Computed values

Formula & Symmetry & Method & Result & experiment \\
\hline
PdZrF$_{6}$ & Fm$\bar{3}$m & HSE06 hybrid DFT & theoretical E$_{g}$^dir 4.53 eV; D$_{calc}$ 3.55 g/cc; formation energy with respect to competing phases -18 meV atom⁻¹ & - \\
CuZn$_{2}$InSe$_{4}$ & I$\bar{4}$2m & HSE06 hybrid DFT & theoretical E$_{g}$^dir 1.44 eV; theoretical band gap with SOC 1.34 eV & - \\
Ca4Bi2O & I4/mmm & HSE06 hybrid DFT & theoretical E$_{g}$^dir 1.73 eV & - \\
Ag1 Nb1 Rb2 Se4 & Fddd & HSE06 hybrid DFT & theoretical E$_{g}$^dir 2.65 eV; theoretical band gap with SOC 2.59 eV & - \\
Ba2MgTe3 & Pnma & HSE06 hybrid DFT & theoretical E$_{g}$^dir 2.29 eV & - \\
MgZn2Te3 & Cc & HSE06 hybrid DFT & theoretical E$_{g}$^dir 2.48 eV; D$_{calc}$ 4.87 g/cc; formation energy with respect to competing phases 11 meV atom⁻¹ & - \\
Sr$_{2}$SnS$_{4}$ & Ama2 & HSE06 hybrid DFT & theoretical E$_{g}$^dir 3.62 eV & - \\
Zn$_{2}$GeSiP$_{4}$ & I$\bar{4}$ & HSE06 hybrid DFT & theoretical E$_{g}$^dir 2.05 eV; theoretical band gap with SOC 1.86 eV & - \\
CsK$_{2}$AlO$_{3}$ & C2/m & HSE06 hybrid DFT & theoretical E$_{g}$^dir 4.51 eV & - \\
CdIn$_{4}$Sb$_{4}$S & R3m & HSE06 hybrid DFT & theoretical E$_{g}$^dir 0.24 eV; theoretical band gap with SOC 0.00 eV & - \\
InSbS$_{4}$ & P2/m & HSE06 hybrid DFT & theoretical E$_{g}$^dir 1.50 eV & - \\
V$_{2}$SiO$_{5}$ & I4$_{1}$/amd & HSE06 hybrid DFT & theoretical E$_{g}$^dir 3.09 eV; D$_{calc}$ 3.91 g/cc; formation energy with respect to competing phases -15 meV atom⁻¹ & - \\
rock-salt NaF & Fm$\bar{3}$m & HSE06 hybrid DFT & theoretical E$_{g}$^dir 8.64 eV & band gap 11.0 eV \\
CaInF5 & C2/c & HSE06 hybrid DFT & theoretical E$_{g}$^dir 6.89 eV & - \\
Al$_{2}$GeTe & I$\bar{4}$2d & HSE06 hybrid DFT & theoretical E$_{g}$^dir 1.63 eV & - \\
InAsS & Pnma & HSE06 hybrid DFT & theoretical E$_{g}$^dir 1.63 eV & - \\
SrSiF$_{6}$ & R$\bar{3}$m & HSE06 hybrid DFT & theoretical E$_{g}$^dir 10.07 eV & - \\
corundum-type V$_{2}$O$_{3}$ & - & HSE06 hybrid DFT & theoretical E$_{g}$^dir 2.15 eV; D$_{calc}$ 4.95 g/cc; formation energy with respect to competing phases 7 meV atom⁻¹ & density 4.87 g/cm³ (corundum, given as specific gravity); V2O3 (monoclinic, C2/c): optical gap 0.66 eV (low-temperature insulating phase) \\
ordered MgTe$_{0.75}$Se$_{0.25}$ & Pmn2$_{1}$ & HSE06 hybrid DFT & theoretical E$_{g}$^dir 3.27 eV; theoretical band gap with SOC 3.02 eV & - \\
YInO$_{3}$ & P6$_{3}$/mmc & HSE06 hybrid DFT & theoretical E$_{g}$^dir 4.01 eV & - \\
Ba$_{3}$P$_{6}$O$_{6}$N$_{8}$ & P$\bar{3}$ & HSE06 hybrid DFT & theoretical E$_{g}$^dir 6.13 eV & - \\
Al$_{5}$C$_{3}$N & P6$_{3}$/mmc & HSE06 hybrid DFT & theoretical E$_{g}$^dir 3.07 eV & - \\
benitoite-type BaSi$_{4}$O$_{9}$ & - & HSE06 hybrid DFT & theoretical E$_{g}$^dir 6.45 eV & - \\
LiAl$_{5}$S$_{8}$ & P$\bar{4}$2m & HSE06 hybrid DFT & theoretical E$_{g}$^dir 3.68 eV & - \\
ScI$_{2}$Br & C2/m & HSE06 hybrid DFT & theoretical E$_{g}$^dir 2.97 eV & - \\
olivine LiCaAsO$_{4}$ & - & HSE06 hybrid DFT & theoretical E$_{g}$^dir 5.93 eV; theoretical band gap with SOC 5.93 eV & - \\
AgVI$_{3}$ & Pnma & HSE06 hybrid DFT & theoretical E$_{g}$^dir 3.17 eV & - \\
wurtzite-derived ZnSiN$_{2}$ & - & HSE06 hybrid DFT & theoretical E$_{g}$^dir 5.16 eV; D$_{calc}$ 4.90 g/cc; formation energy with respect to competing phases -184 meV atom⁻¹ & - \\
NaSi$_{2}$O$_{4}$(OH) & C2/m & HSE06 hybrid DFT & theoretical E$_{g}$^dir 6.52 eV & - \\
Sr$_{3}$Al$_{2}$O$_{6}$ & P2$_{1}$/c & HSE06 hybrid DFT & theoretical E$_{g}$^dir 4.66 eV & Sr3Al2O6 (Pa-3): band gap 6.3 eV \\
NaBiO$_{2}$ & C2/c & HSE06 hybrid DFT & theoretical E$_{g}$^dir 2.00 eV & - \\
MgZnS2 & Pna21 & HSE06 hybrid DFT & theoretical E$_{g}$^dir 4.03 eV & - \\